Computed values

At the HSE06 on r²SCAN+rVV10 geometries level, the polar Pca2₁ phase of Hf0.5Zr0.5O2 with 12.5 cat.% Ti (film orientation (001), -2% biaxial strain, Hf14Zr14Ti4O64 simulation cell, one quasi-random structure) (remark: not checked against measurements) shows a calculated electronic band gap (counting any defect levels) of 4.67 eV.
At the DFT-LDA level, polar orthorhombic (Pca21) HfO2 with Sc on 6.25% of the cation sites and compensating vacancies on 1.56% of the O sites (clamped to the polar phase's (001) plane at -1% biaxial strain, in its own lowest orientation, one quasi-random Hf30Sc2O63 cell) (remark: not checked against measurements) shows a calculated electronic band gap (counting any defect levels) of 3.45 eV.
According to HSE06 on r²SCAN+rVV10 geometries, Be-Hf co-doped h-BN-like AlN (25% Be, 25% Hf of cation sites), constrained to be planar (zero pressure, one Al24Be12Hf12N48 SQS) (remark: this method missed its lab check) has a calculated electronic band gap (counting any defect levels) of 1.60 eV.
According to HSE06 on r²SCAN+rVV10 geometries, polar orthorhombic (Pca21) HfO2 with Ba on 3.12% of the cation sites and Nb on 6.25% of the cation sites (stress-free, one quasi-random Hf29Nb2BaO64 cell, uniform polarization reversal with oxygen crossing the cation planes, through Pbcm) has a calculated electronic band gap (at the transition state) of 4.53 eV.
At the HSE06 on r²SCAN+rVV10 geometries level, polar orthorhombic (Pca21) HfO2 with Al on 6.25% of the cation sites and V on 6.25% of the cation sites (stress-free, one quasi-random Hf28Al2V2O64 cell, uniform polarization reversal with the polar and spacer layers swapping roles) shows a calculated electronic band gap (at the transition state) of 3.43 eV.
At the r²SCAN+rVV10 level, a bilayer of GaSe-type Ga2SSe (S-Ga-Ga-Se from the bottom) on ZrS2 in AbC BccB stacking (bottom-up stacking notation, uppercase anions, strained into a commensurate 1×1 cell) (remark: not checked against measurements) shows a calculated electronic band gap of 1.00 eV.
At the HSE06 on r²SCAN+rVV10 geometries level, rock salt ZnO with La on 12.5% of the cation sites and compensating vacancies on 6.25% of the cation sites (stress-free, one quasi-random Zn39La6O48 cell) (remark: this method missed its lab check) shows a calculated electronic band gap (counting any defect levels) of 3.22 eV.
According to HSE06 on r²SCAN+rVV10 geometries, Ga,V:HfO2, orthorhombic Pbcn, 9.38% Ga + 9.38% V on cation sites (zero pressure, one Hf26Ga3V3O64 SQS) (remark: not checked against measurements) has a calculated electronic band gap (counting any defect levels) of 3.56 eV.
According to r²SCAN+rVV10, the polar Pca2₁ phase of Hf0.5Zr0.5O2 with 12.5 cat.% Ce (epitaxially strained to the (001) plane of the polar phase at +2% biaxial strain, in its own lowest-energy orientation, single Hf14Zr14Ce4O64 SQS) (remark: not checked against measurements) has a calculated electronic band gap (counting any defect levels) of 2.24 eV.
At the HSE06 on r²SCAN+rVV10 geometries level, Mg-Zr co-doped h-BN-like AlN (8.33% Mg, 8.33% Zr of cation sites), constrained to be planar (epitaxially strained to the (0001) plane of the wurtzite phase at +3% biaxial strain, single Al40Mg4Zr4N48 SQS) (remark: this method missed its lab check) shows a calculated electronic band gap (counting any defect levels) of 2.82 eV.
At the DFT (PBEsol) level, wurtzite GaN alloyed with Cr at 8.33% of the cation sites (zero pressure, one Ga44Cr4N48 SQS) (remark: the same calculation in HSE06 missed its lab check) shows a calculated electronic band gap (counting any defect levels) of 0.00 eV.
At the r2SCAN meta-GGA level, the polar Pca2₁ phase of HfO2 with 6.25 cat.% Ti (epitaxially strained to the (111) plane of the polar phase at -2% biaxial strain, in its own lowest-energy orientation, single Hf30Ti2O64 SQS) (remark: not checked against measurements) shows a calculated electronic band gap (counting any defect levels) of 3.42 eV.